{"compound": "Al₃P₂As", "space_group": "Pmn2₁, orthorhombic", "system": "with the lattice vectors of Ga₃P₂As", "method": "HISS", "computed energy gap [eV]": 2.25}
{"compound": "AgIr₂Mg₃", "space_group": "P4/mmm, tetragonal", "method": "rev-vdW-DF2", "computed energy gap [eV]": 0.00}